{"formula": "amorphous Si3N4 with 4.3 NH2 and 4.3 NH per nm²", "case": "etch step (*N)2SiF2 + HF(g) + HF(g) → (*N)SiF3 + *NH + HF(g) (HF breaking the Si-N back bond, with a second HF as the proton's relay; once the site has reacted with 1 HF), at the Si that starts bonded to F at 1.59, F at 1.60, N at 1.71 and N at 1.73 Å, whose 1.71 Å bond breaks, 1.16 nm² cell", "xc": "r²SCAN+rVV10", "remark": "this method missed its lab check on barriers; a higher saddle may lie on the way; its edge-sharing tetrahedra may be unusually reactive; one patch of a glass that a learned potential made; one site of one small amorphous model; the surface is metastable, as it has a lower form", "transition-state energy minus the sum of the isolated reactant energies [eV]": -0.45, "reverse barrier height measured from the adsorbed product state [eV]": 1.14}
{"formula": "bare amorphous Al2O3", "case": "ligand transfer O* + NbCl5 → O-NbCl4* + Cl*, which hands Cl to a top Al atom (originally bonded to 3 O), 1.11 nm² cell", "xc": "r²SCAN+rVV10", "remark": "not checked against measurements; a higher saddle may lie on the way; one patch of a glass that a learned potential made", "relative energy of the transition state, with the separated reactants as zero [eV]": -1.97, "reverse barrier [eV]": 0.34}
{"formula": "α-cristobalite SiO2(101) with a single-silanol density of 4.9 nm⁻²", "case": "reaction O-W(NtBu)2(NMe2)* + NH3 → O-W(NtBu)(NH2)(NHtBu)(NMe2)* (addition across a double bond; following O-H* + W(NtBu)2(NMe2)2 → O-W(NtBu)2(NMe2)* + HNMe2; the grafted W is bonded to one O of the surface), in-plane supercell area of 1.63 nm²", "xc": "HSE06-D3(BJ)//r²SCAN+rVV10", "remark": "not checked against measurements", "energy of the activated complex with the isolated reactants taken as zero [eV]": 0.98, "reverse barrier [eV]": 0.69}
{"formula": "Ge(100)-(2×1), with one Br on each dimer atom", "case": "etch step (*Ge)2GeBr2 + Br(g) → (*Ge)GeBr3 + *Ge• (Br• breaking the Ge-Ge back bond; once the site has reacted with 1 Br2), 1.28 nm² cell", "xc": "rev-vdW-DF2//r²SCAN+rVV10", "remark": "r2SCAN+rVV10 missed its lab check on barriers; includes the strain of a crowded layer; its electronic state is in doubt; one ligand starts as a bridge to another atom; other bonds change too; semilocal DFT tends to lower or remove radicals' barriers; without the halogen atom's spin-orbit coupling", "relative energy of the transition state, with the separated reactants as zero [eV]": -0.36}
{"formula": "dimer-reconstructed Si(100)-(2×1) surface with each dimer atom capped by one Cl", "case": "etch step Cl(g) → Cl (on its neighbour Si), with none of the surface's bonds parted (the first reaction of Cl• near the Si-Si back bond of (*Si)2(*SiCl)SiCl; doped with As; As in place of a subsurface Si, two bonds from the site), surface area of 1.18 nm² per cell", "xc": "HSE06-D3(BJ)//r²SCAN+rVV10", "remark": "this method missed its lab check on barriers; a lower path may exist; another bond may react more easily; semilocal DFT tends to lower or remove radicals' barriers; the etchant has already bound at the start; the saddle may be that of another motion; without the halogen atom's spin-orbit coupling", "relative energy of the transition state, with the separated reactants as zero [eV]": -2.61}
{"formula": "non-crystalline SiOₓ of composition x = 1.75 (Si40O70 cell)", "case": "reaction Si-O + HCl → Si-Cl + H-O of one molecule with one Si-O bond, lowest identified by screening such bonds", "xc": "rev-vdW-DF2 on r²SCAN+rVV10 geometries", "remark": "barely checked against measurements; the glass is a bond-switching model; probably about 0.2 eV too low, to judge by coupled cluster on molecules", "barrier height ΔE‡ relative to the infinitely separated molecule and glass [eV]": 0.27}
{"formula": "amorphous SiOₓ with x = 1.5 (modelled as Si44O66)", "case": "reaction Si-Si + HCl → Si-Cl + H-Si of one molecule with one Si-Si bond, at one 2.38 Å bond picked for a low transition state, with the attacked Si bonded to 3 O and 1 Si, and the leaving Si to 2 O and 2 Si at angles of 108°, 108° and 115° to the bond", "xc": "PBE0-D3(BJ) on r²SCAN+rVV10 geometries", "remark": "barely checked against measurements; the glass is a bond-switching model; other bonds change too; probably about 0.2 eV too low, to judge by coupled cluster on molecules; the highest of 2 saddles", "barrier height ΔE‡ relative to the infinitely separated molecule and glass [eV]": 0.94, "activation energy relative to the molecule's lowest-energy state next to the bond [eV]": 1.31}
{"formula": "GeSe in the amorphous state", "case": "reaction Ge-Se + CH3OH → Ge-OCH3 + H-Se of one molecule with one Ge-Se bond, lowest identified by screening such bonds", "xc": "PBE0-D3(BJ) on r²SCAN+rVV10 geometries", "remark": "barely checked against measurements; a learned potential made the glass; probably about 0.2 eV too low, to judge by coupled cluster on molecules; a higher saddle may lie on the way", "barrier height ΔE‡ relative to the infinitely separated molecule and glass [eV]": 0.54}
{"formula": "amorphous Si2N2O with 1.7 NH2, 3.4 OH and 3.4 NH per nm²", "case": "etch step (*O)SiF3 + HCl(g) → *OH + SiClF3(g) (HCl breaking the last Si-O back bond; once the site has reacted with 2 HF; the site also has a dative bond to *NH2), at the Si that starts bonded to F at 1.64, F at 1.64, F at 1.67, N at 1.75 and O at 1.77 Å, whose 1.77 Å bond breaks, 1.18 nm² cell", "xc": "RPBE//r²SCAN+rVV10", "remark": "r2SCAN+rVV10 missed its lab check on barriers; a higher saddle may lie on the way; its edge-sharing tetrahedra may be unusually reactive; one patch of a glass that a learned potential made; one site of one small amorphous model; the reference surface relaxed to a lower form; the surface is metastable, as it has a lower form", "transition-state energy minus the sum of the isolated reactant energies [eV]": 2.70}
{"formula": "Ta2O5 in the amorphous state", "case": "reaction Ta-O + CH3OH → Ta-OCH3 + H-O of one molecule with one Ta-O bond, for one representative 2.03 Å Ta–O bond, attacked Ta coordinated by 6 O, leaving O by 3 Ta, at 130° and 135° to the breaking bond", "xc": "rev-vdW-DF2 on r²SCAN+rVV10 geometries", "remark": "barely checked against measurements; a learned potential made the glass; other bonds change too; probably about 0.2 eV too low, to judge by coupled cluster on molecules; the search is unsure in glasses with a metal; the attacked bond doesn't fully break", "barrier height ΔE‡ relative to the infinitely separated molecule and glass [eV]": 2.13}
{"formula": "GeS2 in the amorphous state", "case": "reaction S-S + NH3 → S-NH2 + H-S of one molecule with one S-S bond, at one 2.05 Å bond picked for a low transition state and for a low product, with the attacked S bonded to 1 S and 1 Ge, and the leaving S to 1 S and 1 Ge at an angle of 104° to the bond", "xc": "r²SCAN+rVV10", "remark": "barely checked against measurements; a learned potential made the glass; other bonds change too; probably about 0.2 eV too low, to judge by coupled cluster on molecules", "barrier height ΔE‡ relative to the infinitely separated molecule and glass [eV]": 0.43}
{"formula": "amorphous SrTiO3", "case": "reaction Ti-O + H2 → Ti-H + H-O of one molecule with one Ti-O bond, mean over 3 typical bonds", "xc": "r²SCAN on r²SCAN+rVV10 geometries", "remark": "barely checked against measurements; a learned potential made the glass; probably about 0.2 eV too low, to judge by coupled cluster on molecules; the search is unsure in glasses with a metal; reducing the cations instead may be far more favourable; at some sites the attacked bond doesn't fully break", "barrier height ΔE‡ relative to the infinitely separated molecule and glass [eV]": 1.83}